First-principles data

[HSE06-D3(BJ)//r²SCAN+rVV10 with a ωB97M-V cluster correction] hydrogen-covered (110) surface of silicon, reaction SiH3CH3(g) + H* → SiH2CH3* + H2(g) (exchange with a surface group; the molecule's Si atom gives one of its own H atoms to the leaving group, and takes the surface's) at a surface Si atom, 1.25 nm² cell (remark: not checked against measurements): reactant adsorption energy (negative if bound) = -0.25 eV, reaction energy after byproduct desorption, relative to the separated reactants = 0.00 eV, reaction energy from isolated reactants to adsorbed products (before desorption) = -0.05 eV, desorption energy of the gaseous byproduct = 0.05 eV
[rev-vdW-DF2//r²SCAN+rVV10] α-cristobalite SiO2(101) with 4.9 single silanols per nm², reaction O-Zr(C5H5)(NMe2)2* + H → O-Zr(C5H5)(NMe2)(NMeCH2)* + H2 (hydrogen abstraction by a radical; following O-H* + ZrCp(NMe2)3 → O-Zr(C5H5)(NMe2)2* + HNMe2; the grafted Zr is bonded to one O of the surface), 1.63 nm² cell (remark: not checked against measurements; no other adsorption site was searched): reactant adsorption energy (negative if bound) = -0.11 eV